First-principles data

K<sub>6</sub>NpO<sub>6</sub> in R-3 | r²SCAN+U | electrons per atom (filled shells, O 2p): 4.9 | band centre from the valence band top (filled shells, O 2p): -1.26 eV